First-principles data

Within r2SCAN meta-GGA, NbWMn6 (P3m1, No. 156) is found to have a formation enthalpy of 0.05 eV per atom.